DFT results

[r²SCAN+rVV10] trigonal NdAl₃Br₁₂ (P3₁21, No. 152): hole effective mass along c = 47 mₑ
[DFT-r2SCAN] Zr4Ru5Sn (P4/mmm): DOS(EF) (with SOC) = 0.19 per eV per atom
[DFT-r2SCAN] orthorhombic VRh₄Ir (Cmmm, No. 65): C11 = 442 GPa, C12 = 203 GPa, C13 = 222 GPa, C22 = 468 GPa, C23 = 195 GPa, C33 = 449 GPa
[DFT-r2SCAN] orthorhombic Ti₃Co (Pnma, No. 62): average Bader charge of Ti = 0.69 e, average Bader charge of Co = -2.07 e
[r²SCAN+rVV10] rhombohedral trinickel tetraselenide (R3̄m, No. 166): Ni-3d N(EF) per eV per Ni atom = 0.37, Se-4p N(EF) per eV per Se atom = 0.36
[DFT-r2SCAN] monoclinic Li₂MnTi₂S₆ (C2/m, No. 12): E_form = -1.4 eV atom⁻¹
[r²SCAN+U] monoclinic CaCo(PO₄)₂ (C2/m, No. 12): m(Co) = 2.87 Bohr magnetons
[DFT-HSE06] Ag3PSe4 (P-43n): theoretical Eg = 0.9 eV